r2SCAN's bands fitted to HSE06's (with spin-orbit coupling) gives potassium tetrasilicate [P6₃/m, #176] (temperature: 300, bands: hse06, carriers: holes, doping: 19) a HSE06 band gap of the underlying bands, including spin–orbit coupling of 6.65 eV.
r2SCAN's bands fitted to HSE06's (with spin-orbit coupling) predicts that Cs₂TlBiBr₆ [P2₁/c, #14] (temperature: 300, bands: hse06, carriers: holes, doping: 19) has a HSE06 band gap of the underlying bands, including spin–orbit coupling of 1.45 eV.
r2SCAN's bands fitted to HSE06's (with spin-orbit coupling) predicts that GeSeS [Cc, #9] (temperature: 300, bands: hse06, carriers: holes, doping: 19) has a HSE06 band gap of the underlying bands, including spin–orbit coupling of 3.10 eV.